Simulation summary

## In3AlSb4 (Pm)
WC results
volume: 33 Å³/atom

## Ca2SnTe3 (Immm), -2% uniaxial strain along [010]
PBEsol results
remark: doubtful
direction-averaged optical dielectric constant: 12.98
n∞ (orientational average): 3.603

## tetragonal InGaSbN (P4/nmm, tetragonal)
r2SCAN+SOC results
volume: 20 Å³/atom

## orthorhombic SiGe (Pmma, orthorhombic)
LAK results
volume: 22 Å³/atom

## hexagonal ScRuGe (P-62m, hexagonal)
r²SCAN results
ΔEf: -0.9 eV per atom

## NbTi2 (Fd-3m)
r²SCAN results
remark: doubtful: two programs disagree under PBEsol
magnetic moment: 0.7 μ_B/atom

## monoclinic Ir2RhTe3S6 (C2/m, monoclinic)
r²SCAN results
remark: doubtful: the cell and its end members may not have kept one structure
energy relative to the composition-weighted average of RhTeS2 and IrTeS2 in their R-3m forms: -0.122 meV atom⁻¹

## tetragonal Hf2Zr8CuAu (I4/mmm, tetragonal)
SevenNet-0 (machine-learned potential) results
Voigt–Reuss–Hill shear modulus: 12.28 GPa
Young's modulus (Voigt–Reuss–Hill average): 35.41 GPa
ω_max(Γ) of the simulation cell: 167.9 cm-1
energy relative to the composition-weighted average of HfZr4Cu and HfZr4Au in their P4/mmm forms: 1.587 meV atom⁻¹
Poisson's ratio (Voigt–Reuss–Hill average): 0.442
aggregate compressional wave velocity VP: 3.695 km/s

## tetragonal Ta3W5 (P4/mmm, tetragonal)
LDA results
density of electronic states g(E) within roughly 0.2 eV on either side of the Fermi level: 0.453 states/eV per atom

## tetragonal W5Al (P4/mmm, tetragonal)
PET-OMat-S (machine-learned potential) results
ΔEf: 0.1 eV per atom

## tetragonal MgFePt2 (P4/mmm, tetragonal)
r2SCAN+SOC results
magnetic moment: 0.9 μ_B/atom

## hexagonal RbAlPH (P63mc, hexagonal), +3% biaxial strain in the (0001) plane, other dimensions held
r²SCAN results
calculated Eg: 2.5 eV

## hexagonal Pb5HgSe4Te2 (P-6m2, hexagonal)
r²SCAN results
remark: without LO-TO splitting
highest-frequency Γ mode without LO–TO splitting: 162 cm-1

## hexagonal BI3 (P63/m, hexagonal)
rVV10 results
calculated Eg: 2.4 eV

## TiB (Pnma)
optB88-vdW results
density of electronic states g(E) within roughly 0.2 eV on either side of the Fermi level: 0.511 states/eV per atom

## rhombohedral Ta2W4Mo (R-3m, rhombohedral)
optB88-vdW results
density of electronic states g(E) within roughly 0.2 eV on either side of the Fermi level: 0.399 states/eV per atom